Ge dissolved in trigonal divanadium nitride (space group P-31m) (chemical-potential range limited by precipitation of the pure elements or by vacancies forming spontaneously, without other compounds as competing phases) was studied in r2SCAN (remark: not checked against measurements), where its activation energy for interstitial diffusion at equilibrium under V-rich conditions, referenced to the most stable site equals 3.87 eV and its activation energy for interstitial diffusion at equilibrium under N-rich conditions, referenced to the most stable site equals 4.90 eV.